Computed values

With LDA, we obtain for the (10-10) surface plane of ordered Si0.5Sn0.5 (space group No. 164) (14.7 Å film with H-terminated surfaces) an ionization potential of 4.47 eV.
Calculations on PdAg3 (space group No. 194) with AM05 yield an average DOS within approximately ±0.4 eV of the Fermi level of 0.286 states/eV per atom.
With PBEsol, we obtain for a neutral tellurium monovacancy in a sheet of RhTeBr (supercell size: 36 atoms) (remark: doubtful: the moment doesn't fit the electron count, so bands are partly filled on this k-mesh) a net spin magnetisation per cell of 0.998 Bohr magnetons and a maximum spin magnetic moment on a single atom of 0.285 Bohr magnetons.
Calculations on the (100) surface plane of ordered Cd0.5Zn0.5S (space group No. 115) (slab thickness = 17.7 Å) with PBEsol yield an electron affinity of 4.34 eV.
Calculations on a neutral Mo vacancy (site 4 of 4) in Mo2SSe3 (space group Pmm2) (48-atom cell, from the pure elements) with PET-OMat-S (machine-learned potential) (remark: doubtful: it includes the strain energy of another functional's geometry) yield a formation enthalpy of 4.76 eV.
Calculations on the (010) surface plane of La5IrGa2 (space group No. 55) (slab thickness = 6.0 Å) with HSE06 yield a workfunction of 2.58 eV.
Measurements on Rb2Te (phase not stated) find an ionisation energy of 3.7 eV (photoemission threshold). Calculations on the (010) surface plane of α-Rb2Te (space group No. 62) (slab thickness = 11.0 Å) with r2SCAN yield an ionization potential of 3.32 eV.
With r2SCAN, we obtain for RuGa2 (space group No. 70) a V/N of 14.0 Å3/atom.
Calculations on Y3PdZn3Ge2 (space group No. 189) with PET-OMat-S (machine-learned potential) yield a stiffness matrix element C44 of 62.46 GPa, a VRH Poisson's ratio of 0.271, a polycrystalline longitudinal sound velocity of 4.534 km/s, a polycrystalline transverse sound velocity of 2.541 km/s and a Debye temperature ΘD from the average sound velocity of 310.5 K.
With r2SCAN, we obtain for PtCu3 (space group R-3m) an average DOS within approximately ±0.4 eV of the Fermi level of 0.343 states/eV per atom.
With r2SCAN, we obtain for tin substituting for platinum in A15 Mo3Pt (space group No. 223) (sublattice concentration 1/8) a ΔE_sub of 0.69 eV.
Calculations on Cu2Al3 (space group No. 164) with LDA yield an average DOS within approximately ±0.4 eV of the Fermi level of 0.276 states/eV per atom.
Calculations on a neutral tungsten self-interstitial in hP16-WB3 (B-rich environment, 48 atoms per supercell) with MACE-MPA-0 (machine-learned potential) yield a formation enthalpy of -0.12 eV.
With PET-OMAD-S (machine-learned potential), we obtain for silver substituting for indium in LaPtPdIn (space group No. 160) (sublattice concentration 1/8) a ΔE_sub of 0.87 eV.
With rVV10, we obtain for an ultrathin sheet of PdNb2S4Se2 (space group No. 12) (layer count 1) an average DOS within approximately ±0.2 eV of the Fermi level of 0.176 states/eV per atom.
Calculations on FeSeO4 (space group No. 31) with HSE06 (remark: not the ground state) yield a calculated band gap of 2.81 eV.